{"compound": "Sc8Te", "space_group": "P-62m, hexagonal", "method": "r2SCAN+SOC", "D(E) averaged from about 0.2 eV below to about 0.2 eV above E_F [states/eV per atom]": 0.983}
{"compound": "PtRb2H4", "space_group": "P4_2/mnm, tetragonal", "method": "DSH", "calculated largest gap near E_F [eV]": 6.481, "calculated HOMO-LUMO gap [eV]": 6.481}